DFT results

hexagonal BN, -2% biaxial strain in the (0001) plane; GW (G0W0@LDA); calculated band-gap energy: 5.14 eV; vs experimental value: unstrained BN (hexagonal, P63/mmc): band gap 6.4 eV (approximate)
Ga₂AlAs₃ (P3m1), -2.4% biaxial strain in the (10-10) plane; TASK; calculated band-gap energy: 1.60 eV
In2AlSbAs2 (P3m1); B3LYP (remark: doubtful: the run may have ended in a false, metastable or unconverged electronic or spin state); calculated band-gap energy: 0.00 eV
Ca₂CdSnCl₈ (P4mm); HSE06@PBE; calculated band-gap energy: 2.99 eV
ZnAl₂Se₄ (I-4), -2% uniaxial strain along [001]; DFT-LDA; calculated band-gap energy: 1.91 eV; vs experimental value: unstrained ZnAl2Se4 (I-4): band gap 3.5 eV (single crystal, 298 K)
Mg₆TeSeO₁₂ (R-3); PBE0@PBE; calculated band-gap energy: 5.42 eV
In4Ga3AlN8 (P-4), +3% biaxial strain in the (001) plane, other dimensions held; DFT-LDA; calculated band-gap energy: 0.40 eV
HAlO2 (Pmn21); HSE06@PBE; calculated band-gap energy: 7.88 eV
RuPtRh₂Al₈ (C2/m); GGA-PBEsol; calculated band-gap energy: 0.00 eV
BaTiO₃ (Amm2), -1.6% biaxial strain in the (001) plane; GW (G0W0@PBE); calculated band-gap energy: 3.60 eV; vs experimental value: unstrained BaTiO3 (tetragonal, P4mm): band gap 3.3 eV
MgBr₂, two-dimensional (2D) nanosheet; HSE; calculated band-gap energy: 6.11 eV
Ge₇Si (Pmm2); GGA-PBEsol; calculated band-gap energy: 0.16 eV
Ni₂InBi (Pmn2₁); revTPSS; calculated band-gap energy: 0.00 eV
SnPt₃SSe₇ (P3m1), +2.4% biaxial strain in the (0001) plane, other dimensions held; PBE+D3(BJ); calculated band-gap energy: 0.00 eV
clausthalite (PbSe), at 1.5 GPa; GW (G0W0@PBE); calculated band-gap energy: 0.50 eV; vs experimental value: PbSe (cubic, Fm-3m) at ambient pressure: band gap 0.27 eV (300 K)
B₈N₇P (Cm), +0.8% uniaxial strain along [100]; RPBE; calculated band-gap energy: 0.89 eV